Simulation summary

PO(OMe)3 adsorbed on α-cristobalite SiO2(101) with 4.9 single silanols per nm², molecular adsorbate, areal density 0.61 nm⁻² by ωB97M-V//r2SCAN+rVV10 (remark: the same calculation in r2SCAN+rVV10 missed its lab check) -> adsorption energy (negative if bound) -1.05 eV
ZrCl4/Si(100)-(2×1) with NH2 and H on opposite ends of each dimer and every NH2 on the same side of the row, molecular adsorbate, areal density 0.85 nm⁻² by ωB97M-V//r2SCAN+rVV10 (remark: not checked against measurements) -> adsorption energy (negative if bound) -2.03 eV